Computed values

- Sb3Te2Se2 (C2/m), (001) face, 14.3 Å film: r²SCAN surface energy 0.13 J/m²